DFT results

Compound & Theory & Average volume per atom [A^3/atom] \\
\hline
L21 InPd2Zr & GGA-PBEsol & 17.4 \\